Simulation summary

According to r2SCAN+rVV10, Co in an interstitial position (Co_i) in monoclinic As2Te3 (remark: a lower state may be missing; this charge state isn't settled) has an on-site magnetic moment of Co in the 0 charge state, integrated over the PAW sphere of 0.95 Bohr magnetons.